Calculations on cubic LaSeCl (space group F-43m) with PBEsol yield a minimum optical phonon frequency ω_min at the Γ point (imaginary modes negative) of 135.5 1/cm, an average high-frequency dielectric constant of 5.863, an onset of the high-absorption region (α ≥ 10/μm) of 3.261 eV, a reflectance (589 nm) of 21.92 %, a n(589 nm) of 2.761 and an Im(ñ) at 589 nm of 0.000. Calculations on monoclinic Rb4H2ClBr (space group P2/m) (external pressure of 6 GPa) with PBEsol yield a minimum optical phonon frequency ω_min at the Γ point (imaginary modes negative) of 26.13 1/cm.